DFT results

Formula & Space group & System & Method & Remark & Result \\
\hline
YScIn$_{2}$N$_{4}$ (yttrium scandium indium nitride) & P4mm & Hg$_{\mathrm{In}}$ (site 1 of 2), sublattice concentration 1/8 & DFT (r2SCAN) & - & lattice constant a 3.343 Å; lattice constant c 9.289 Å; mean distance from the doped site to its 6 nearest neighbours 2.457 Å; change in volume per atom 0.720 % \\
graţianite (Bi$_{2}$MnS$_{4}$) & - & - & DFT (LDA) & not the ground state & largest spin moment on one atom 4.428 μB \\
BaPdAgSb$_{2}$ (barium palladium silver antimonide) & Cmme & Ge$_{\mathrm{Sb}}$ (4-fold site), sublattice concentration 1/12 & hybrid DFT (HSE06) & - & substitution energy 0.51 eV \\
Ag-Rh-Pt compound Ag$_{3}$RhPt$_{5}$ & Fmm2 & - & PET-OMAD-S (machine-learned potential) & - & formation energy 0.10 eV/atom \\
BaO (barium oxide) & - & (10$\bar{1}$0) surface slab, ≈8-Å-thick layer & hybrid DFT (HSE06) & - & calculated band gap 2.62 eV \\
CsInBr$_{2}$ (cesium indium bromide) & C2/c & (001) facet, film thickness 10.0 Å & mTASK & - & calculated smallest direct gap 4.228 eV \\
YSc$_{2}$In$_{3}$N$_{6}$ (yttrium scandium indium nitride) & P4/mmm & neutral V$_{\mathrm{In}}$ (site 2 of 2), 48-atom cell, chemical potentials of the pure elements & r²SCAN+D3(BJ) & - & formation energy 5.05 eV \\
Rh-Pt-Ni-Ga compound RhPtNiGa & F$\bar{4}$3m & Cu$_{\mathrm{Pt}}$, sublattice concentration 1/8 & MACE-MPA-0 (machine-learned potential) & - & substitution energy 0.53 eV \\
In2S2Se & R-3m & sheet, 2 layers & HSE06+D3 & doubtful: the cells may differ in a second way, such as a distortion that only some of them made, so their differences needn't come from the stated change & mean distance to the nearest neighbour 2.533 Å; height between the outermost atoms 15.54 Å; mean spacing of the layers 9.335 Å \\
Y-Ir-In compound Y$_{4}$IrIn & F$\bar{4}$3m & Rh$_{\mathrm{Ir}}$, sublattice concentration 1/4 & DFT (r2SCAN) & - & density of states within about 0.4 eV of the Fermi level 0.769 states/eV per atom \\
AlKSiO$_{4}$ & I$\bar{4}$ & neutral Si$_{\mathrm{i}}$, 28-atom cell, chemical potentials of the pure elements & DFT-PBEsol & - & formation energy 4.37 eV \\
ordered GaTe$_{0.5}$Se$_{0.25}$S$_{0.25}$ & - & neutral V$_{\mathrm{Ga}}$ (site 6 of 8) in a sheet, simulation box of 32 atoms & DFT (r2SCAN) & doubtful & work function 5.30 eV \\